First-principles data

Within DFT-PBE, Ta2NbWSe8 (space group #2) is found to have a cell volume per atom of 22.0 A^3/atom.
Within MACE-MPA-0 (machine-learned potential), NaTl-type LiAl (-2% (111) biaxial strain) is found to have a lowest Γ-point phonon frequency excluding acoustic modes (imaginary reported as negative) of 256.2 cm^-1.